Computed values

compound; case; theory; remark; result
aqueous cleavage of the Si-As bond of SiH2(OH)-AsH2 (a cluster model of arsenic-doped silicon) by F⁻ with NH4⁺; 3 more waters included explicitly, 1 mol dm⁻³ etchant with its components already associated, proceeds associatively; PBE0-D3(BJ)/SMD//B3LYP-D4; this method missed its lab check; "overall free-energy barrier ΔG‡ (25 °C, largest climb from the reactants or any earlier minimum) 40.9 kJ mol⁻¹; log10 of the pseudo-first-order Eyring rate constant per bond in s⁻¹ at 25 °C and 1 mol/L preassociated etchant 5.6"
aqueous [Ti(NH3)(OH)4(H2O)] complex; geometry: distorted octahedral, multiplicity: 1; ωB97M-V/SMD//B3LYP-D4 with no outer waters; -; "WBI(Ti–NH3) 0.30; min. Ti–O(hydroxo) Wiberg bond order (WBO) 0.84; highest Wiberg bond index (WBI) between Ti and a hydroxide ligand 0.92; Ti–OH2 Wiberg bond index 0.15"